Computed values

At the MACE-MPA-0 (machine-learned potential) level, TaPt6Sb (P4/mmm) shows a lowest Γ-point phonon frequency excluding acoustic modes (imaginary reported as negative) of 18.20 cm-1.
According to HSE06, Ga$_2$Pt$_4$TaSc (P-6m2) has a calculated energy band gap of 0.00 eV.
At the r2SCAN level, ilmenite-type SnCaO$_3$ (under biaxial strain of -1.5% in the (0001) plane) shows an effective mass of electrons of 0.39 m_0.
At the PBEsol level, Zr3TiO8 (I-42m) (-0.8% biaxial strain in the (001) plane) shows an average volume per atom of 10.8 Å³/atom.
According to r2SCAN, In$_2$Co$_3$ (P4/mmm) has a maximum spin magnetic moment on a single atom of 2.168 μ_B.
According to PBEsol, Au$_8$Mo (I4/mmm) (remark: without LO-TO splitting) has an ω$_{max}$(Γ) of 164 cm-1.
According to PBEsol, Sc3TiO (Pm-3m) (remark: not the ground state) has a formation energy from the elements of -1.15 eV atom⁻¹.
According to r2SCAN, Nb2PtCo3 (R-3m) has an average volume per atom of 13.4 Å³/atom.
According to GW (G0W0 from HSE06), PF3 (Ama2) has an absorption edge at α = 10 μm⁻¹ of 10.94 eV, a reflectance (589 nm) of 2.153 %, a RI at 589 nm of 1.344, an optical constant k at λ = 589 nm of 0.000, a RI at 193 nm of 1.399 and an optical constant k at λ = 193 nm of 0.000.
At the HSE06+D3 level, CAl$_4$Cl$_6$O (R3m) (1 GPa) (remark: doubtful) shows an effective mass of electrons of 1.10 m_0.
According to PBEsol, Pt$_{12}$LaB$_6$ (R-3m) has a lowest Γ-point phonon frequency excluding acoustic modes (imaginary reported as negative) of -68.87 cm-1.
According to r2SCAN, MoGd$_2$O$_6$ (I-42m) has a net magnetization of 1.56 μB per atom.
At the PBEsol+DMFT level, PtCoMg$_4$Ba$_2$ (Pm) shows a largest lasting magnetic moment of any d shell in the paramagnetic regime of 0.731 μ_B, a largest unscreened (instantaneous) d-shell local moment of 1.384 μ_B and a quasiparticle mass enhancement factor m*/m$_b$ of 1.542.
At the r2SCAN level, PtMn$_5$ (Cmmm) (strained +1.12% in shear between [001] and [100]) shows a net magnetization of 0.00 μB per atom.
At the LDA level, BaCoBi2 (Cmcm) shows an electronic DOS in a window of about ±0.2 eV centered on the Fermi energy of 0.735 states/eV per atom, a spin polarization near E$_F$ of -7.56 % and a maximum spin magnetic moment on a single atom of 0.205 μ_B.
Experimentally, SrTe (rock-salt, Fm-3m) at ambient pressure has a density of 4.83 g/cm³. At the HSE06 level, CsCl-type SrTe (1 GPa) shows a length of lattice vector a of 4.034 Å, a volumetric mass density of 5.443 g/cm^3, an average nearest-neighbor distance ⟨d$_{NN}$⟩ of 3.494 Å, a d$_{min}$(Te–first shell) of 3.494 Å, a distance from Te to its farthest first-shell neighbor of 3.494 Å and a ΔV/V$_0$ of -2.442 %.